Q: What does DFT-r2SCAN give for Na2AuSn [F-43m]?
A: The average DOS within approximately ±0.2 eV of the Fermi level is 0.348 states/eV per atom and the average Fermi velocity is 7.636 10⁵ m/s.

Q: What does DFT-PBEsol give for CaRuO2Se [P4/mmm]?
A: The average DOS within approximately ±0.2 eV of the Fermi level is 0.549 states/eV per atom.